DFT results

According to DFT (PBEsol), Zn at the symmetric [1-210] tilt grain boundary with (10-12) boundary plane in hcp Ru (one solute atom per 0.69 nm²) (remark: the same calculation in r2SCAN missed its lab check) has a lowest segregation energy, referenced to a substitutional site in bulk Ru (negative values favour segregation) of -0.59 eV.
According to r2SCAN+rVV10, polar Pca2₁ HfO2 containing In on 12.5% of cation sites together with compensating O-site vacancies on 3.12% of O sites (stress-free, one quasi-random Hf28In4O62 cell) has a tr(ε^S)/3 (static, relative) of 20.7, a static k value along the long a-axis at fixed strain of 18.5, a static dielectric constant along b at fixed strain of 20.8 and an εcc(0) at fixed strain, c being the polar axis of 22.8.
According to PBE0-D3(BJ)/SMD//B3LYP-D4 with no outer waters and a literature proton hydration energy, the aqueous equilibrium [Ge(C2H4NO2)(OH)4]⁻ + H2O ⇌ [Ge(C2H4NO2)(OH)5]²⁻ + H⁺ (ligand, in any protonation state: glycinate) (remark: the same calculation in ωB97M-V/SMD missed its lab check; the method's mean absolute error on like measurements is 4.1 log units) has a pK_a at 25 °C of 21.1.
According to HSE06 on r2SCAN geometries, an O atom (bonded to 2 In, 1 Ga and 1 Zn; 3.32 Å from the defect) at an O vacancy (charge 0; the missing O was bonded to 2 Ga and 1 Zn; nearest metals Ga at 1.3 Å, Zn at 1.9 Å, Ga at 2.5 Å, Ga at 3.1 Å and Zn at 3.4 Å) in am-InGaZnO4 (remark: such values missed their lab check; a learned potential made the glass) has a ¹⁷O quadrupolar coupling constant C_Q of 2.61 MHz.
According to HSE06 on r2SCAN geometries, an O atom (bonded to 4 In at 2.11 to 2.39 Å) in amorphous mixed oxide of indium, gallium and zinc in the atomic proportions 2:2:1 (defect-free, quenched sample 3) (remark: such values missed their lab check; a learned potential made the glass) has a ¹⁷O quadrupolar coupling constant C_Q of -2.25 MHz.
At the r2SCAN+rVV10 level, an isolated slab with 2 metal-atom layers built from bulk ferroelectric Pca21 ZrO2 in the (100) orientation (polar axis c, bare) (remark: not checked against measurements; the film left that phase as it relaxed, and what it became depends on the search) shows a slab energy in excess of the bulk crystal divided by the total area of both surfaces of 1.559 J m⁻², an energy with respect to the bulk monoclinic (P21/c) phase of 1287.3 meV per cation and a magnitude of the vacuum-level step across the film of 0.00 eV.
At the rev-vdW-DF2 level, an adlayer of atomic P on Al-terminated RuAl(100) (1.07 nm² cell) shows a work function at an adsorbate density of 9.3 nm⁻² of 5.07 eV, a q_Bader per adsorbate (average, 9.3 nm⁻²) of -0.94 e, a work function at an adsorbate density of 11.2 nm⁻² of 4.91 eV, a q_Bader per adsorbate (average, 11.2 nm⁻²) of -0.82 e, a work function at an adsorbate density of 13.0 nm⁻² of 4.90 eV and a q_Bader per adsorbate (average, 13.0 nm⁻²) of -0.58 e.
According to rev-vdW-DF2, CH3CH2CH2* → CH3CH2CH* + H* on the Si-terminated tetragonal MoSi2(112) surface (remark: this method missed its lab check; the barrier may be too low, as DFT didn't follow the whole path) has an ETS − EIS, with the adsorbed reactant as initial state of 1.44 eV.
According to r2SCAN meta-GGA, the F_{O}-In_{Hf} associate in m-hafnium dioxide (charge 0, on the O site with 3 Hf at 2.04 to 2.14 Å, atom: F with 2 Hf at 2.13 to 2.15 Å, 1 In at 2.37 Å and 4 O at 2.56 to 2.70 Å, part of the defect) has a net Bader charge on F in the ground state of -0.79 e.
At the HSE06 (partly with r2SCAN force constants) + T-matrix and Boltzmann transport level, F_{i} in 3C-carborundum [#216] (charge -1, no free-carrier scattering, 1e20 defects/cm³) (remark: the same calculation in r2SCAN missed its lab check on dopants that give free carriers; the defect's scattering is probably a little low; may not be converged in the phonon mesh) shows a phonon thermal conductivity at room temperature including only the defect's force-constant perturbation and not its mass of 384 W/m-K.
At the r2SCAN+rVV10 level, Mg in place of Al paired with Hf in place of Al at the 180° domain wall on (11-20) in wurtzite AlN (the armchair inversion boundary, charge 0, defect at (0.333, 0.667, 0) and (-0.333, 0.333, -0.5) of the non-polar parent's cell, one defect per 107 Å² of wall) (remark: not checked against measurements) shows a defect–domain-wall binding energy (positive = attractive) of 0.019 eV and an absolute difference in defect energy between the two domains of 0.064 eV.
At the RPBE level, Ru on Si's site paired with one Si vacancy in Ru2Si [#62] (remark: not checked against measurements; its lowest form is Ru vacancy plus 2 × Ru on Si's site) shows a binding energy (positive if bound) for Ru vacancy and 2 × Ru on Si's site of 0.42 eV.
At the rev-vdW-DF2 level, PtF5(ads) → PtF4(ads) + F(ads) on Si-terminated PtSi(011) (axes b < a < c) (remark: this method puts whole depositions too far uphill) shows a reaction energy at infinite separation of the adsorbed species of -3.00 eV.
At the r2SCAN-D4//ωB97X-D3(BJ) level, the gas-phase dissociation SiH(NMe2)3 → Si(NMe2)3 + H (remark: not checked against measurements) shows a bond dissociation energy D_0 of 3.75 eV.
According to RPBE//rev-vdW-DF2, the reaction H2* + Cl* → HCl* + H* on Al/Ni-terminated NiAl(110) (remark: DFT didn't follow the whole path) has an activation energy Ea (reference: reactants adsorbed separately) of 0.82 eV.
According to LAK on r2SCAN geometries, an H atom (neighbours Ga at 1.65 Å (which has 4 O), Ga at 1.70 Å (4 O); nearest O at 2.35 and 2.46 Å) at an O vacancy holding one H (charge 0; as H on metal; the missing O was bonded to 3 Ga; nearest metals Ga at 1.7 Å, Ga at 1.8 Å, Ga at 2.4 Å, Ga at 3.0 Å and Ga at 3.2 Å) in am-Ga2O3 (remark: not checked against measurements; a learned potential made the glass; this form is never the stable one in HSE06) has an isotropic hyperfine coupling a_iso(¹H) of -0.3 MHz, a ¹H A-tensor principal value (smallest by absolute value) of -1.0 MHz, a ¹H A-tensor principal value (middle by absolute value) of -1.5 MHz and a largest-magnitude principal value of the ¹H hyperfine tensor of 1.5 MHz.
At the r2SCAN meta-GGA level, layer-ordered wurtzite GaN with Sc on 25% of cation sites, all in every second (0001) cation layer (stress-free, Ga36Sc12N48 cell) (remark: not checked against measurements) shows a static dielectric tensor component ε11 = ε22 at constant strain (3 ∥ c) of 10.66 and a static dielectric tensor component ε33 at fixed strain of 11.92.
At the HSE06 on r2SCAN+rVV10 geometries level, monoclinic (P21/c) Hf0.5Zr0.5O2 with Si on 6.25% of the cation sites (clamped to the polar phase's (001) plane at -2% biaxial strain, in its own lowest orientation, one quasi-random Hf15Zr15Si2O64 cell) (remark: not checked against measurements; the monoclinic phase is strongly distorted) shows a computed band gap (counting any defect levels) of 5.72 eV.
According to rev-vdW-DF2//r2SCAN+rVV10, the reaction SiH(NMe2)3 → SiH(NMe2)2* + NMe2* (SiH(NMe2)3 = tris(dimethylamino)silane) at a full inhibitor layer of (dimethylamino)trimethylsilane (bound by SiMe3(NMe2) → SiC5H14N* + ½ H2; 2.0 per nm²) on clean (110) surface of tungsten (1.48 nm² cell) (remark: not checked against measurements; other bonds change too; the inhibitors move aside, over an unknown barrier) has an energy of the adsorbed products relative to the separated reactants of 0.83 eV.
According to r2SCAN on r2SCAN+rVV10 geometries, a C atom (bonded to 3 H and C; one of 4 alike) of intact adsorbed Si(OEt)4 on pristine molybdenum (110) substrate (coverage 0.89 per nm²) (remark: partly dissociated, with a bond stretched by over 18%) has a C Bader charge (ground state) of 0.02 e and an initial-state C 1s CLS range over like atoms (max − min) of 0.35 eV.
At the r2SCAN + Landauer transport level, the bcc–hcp heterophase boundary joining Ta(110) to Ru(0001) (the lowest in energy of 3 small samples, listed from the bottom up, matched at 9:11 surface cells, strained by up to 0.1%, each crystal's close-packed rows turned from the last one's by 5°, with about 25% of the atoms exchanged at random between the two interfacial planes) (remark: this method missed its lab check on sharp joins of pure metals; the mixing is imposed, and needn't be stable) shows an AR of 0.852 fΩ m², a ⟨R⟩ for electrons impinging from the bottom Ta lead of 59.4 %, a R̄ (incident from top Ru) of 58.9 % and a Landauer conductance per unit cross-sectional area of 0.6942 ×10¹⁵ S/m².
According to r2SCAN+rVV10, the ligand transfer F* + GaCl3 → Cl* + GaFCl2, which hands Cl to a top Zn atom (originally bonded to 4 F and 1 O) on F-terminated wurtzite ZnO(10-10) with 11.9 F/nm² (1.34 nm² cell) (remark: this method missed its lab check on barriers; a higher saddle may lie on the way; a lower path may exist; a surface atom is also pulled from its site; other bonds change too; the barrier may be largely the molecule's release from another site; the product has a lower form; the surface is metastable, as it has a lower form) has a largest cumulative energy rise from any state to a later one on the reaction and desorption pathway of 2.58 eV.
At the RPBE//rev-vdW-DF2 level, Al(C2H5)2F on Al/Ir-terminated IrAl(110) (remark: the same calculation in rev-vdW-DF2 missed its lab check) shows an energy of adsorption (negative = exothermic) of -0.97 eV and a formation energy relative to Al(s), CH4(g), HF(g) and H2(g) of 0.97 eV.
At the HSE06 + Boltzmann transport with a constant mean free path level, Zr5CSb3 [#193] (r2SCAN structure) (remark: the same calculation in r2SCAN missed its lab check) shows an ordinary low-field Hall coefficient RH for B ∥ a at 295 K (negative for electrons) of -5.28 ×10⁻¹⁰ m³/C, a low-field ordinary Hall coefficient RH at 295 K for B ∥ c of -18.6 ×10⁻¹⁰ m³/C and an ordinary ⟨RH⟩ (295 K, B → 0, orientation average) of -9.74 ×10⁻¹⁰ m³/C.